According to GGA-PBE, Mg2CdZnO4 (P4mm) (remark: doubtful) has a calculated minimum vertical band gap of 1.733 eV.

At the GGA-PBE level, CoPtNi2Al4 (I4/mmm) (biaxially strained by -1.5% in the (001) plane) shows an a of 5.845 Å, a c of 5.943 Å, a ρ of 7.840 g/cm^3, an average nearest-neighbor distance of 2.545 Å, a d_min(Co–first shell) of 2.545 Å and a longest Co bond length in the first coordination shell of 2.545 Å.

At the LAK level, TiPdZn2 (Fm-3m) (ε_[110] = +1.6%, uniaxial) shows a D(E) averaged from about 0.2 eV below to about 0.2 eV above EF of 0.459 states/eV per atom and an avg. Fermi velocity vF of 3.217 10⁵ m/s.

At the PET-OMat-S (machine-learned potential) level, CdFeO2 (P4/mmm) (at the lattice parameters of MgCdO2) shows a Hill-averaged shear modulus GH of 36.73 GPa, a VRH-averaged elastic modulus E of 101.8 GPa, a c11 of 201.5 GPa, a c12 of 113.2 GPa, a c13 of 131.2 GPa and a c33 of 187.0 GPa.